Calculated properties

RPBE predicts that an isolated Mo adatom on Cu(100) whose top layer contains Pb at a fraction of 1/4 (remark: not checked against measurements; the adatom is metastable, as it's lower once it enters or rearranges the surface; it may sink or react before it hops; functionals disagree on its spin; the added element's arrangement is assumed) has a barrier for exchange with a surface atom of 0.005 eV.
PBEsol predicts that an isolated W adatom on Al(111) whose top layer contains Pt at a fraction of 1/4 (remark: not checked against measurements; the search for paths was incomplete; a lower site may have been missed; the adatom is metastable, as it's lower once it enters or rearranges the surface; it may sink or react before it hops; a saddle lies slightly off the traced path; the added element's arrangement is assumed) has a barrier for exchange with a surface atom of 0.003 eV.
PBEsol predicts that an isolated Mo adatom on Ta(110) whose top layer contains Mg at a fraction of 1/4 (remark: not checked against measurements; the adatom is metastable, as it's lower once it enters or rearranges the surface; the added element's arrangement is assumed) has a barrier for exchange with a surface atom of 0.835 eV.